First-principles data

Mn-Fe-Al compound MnFe₅Al₆ (Cmmm), (010) facet, d_slab = 6.1 Å by hybrid DFT (HSE06) → calculated electronic band gap 0.00 eV
Mg2VI6 (P-31m), sheet, 2 layers by HSE06+D3 → calculated electronic band gap 3.96 eV
Sc-Cu compound Sc₃Cu (Immm), (010) facet, d_slab = 4.8 Å by hybrid DFT (HSE06) → calculated electronic band gap 0.00 eV
ordered W₀.₄Mo₀.₆S₀.₄Se₁.₆ (Cm) by HSE06+D3(BJ) → calculated electronic band gap 1.41 eV
Nb-Rh-Ni compound NbRhNi (Amm2), (100) facet, d_slab = 9.6 Å by DFT-PBEsol → calculated electronic band gap 0.00 eV
barium arsenide BaAs₃ (P2₁/c), (110) facet, d_slab = 9.9 Å by DFT-PBEsol → calculated electronic band gap 0.00 eV
Ti2ZnSn (I4/mmm) by DFT (r2SCAN) → calculated electronic band gap 0.00 eV
Mg-Au-Sn compound Mg₈Au₃Sn₂ (Cmmm), (010) facet, d_slab = 20.5 Å by hybrid DFT (HSE06) → calculated electronic band gap 0.00 eV
AgBa₂F₂LiTe₂ (P4̄m2) by DFT (r2SCAN) → calculated electronic band gap 2.51 eV
potassium silver carbide KAgC₂ (P4/mmm), (110) facet, d_slab = 14.9 Å by hybrid DFT (HSE06) → calculated electronic band gap 3.43 eV
Ag-Cu-Al compound Ag₂CuAl₂ (Imm2), (010) facet, d_slab = 7.5 Å by hybrid DFT (HSE06) → calculated electronic band gap 0.00 eV
Ta-Cu-Pd compound Ta₆CuPd₃ (Amm2) by DFT (r2SCAN) → calculated electronic band gap 0.00 eV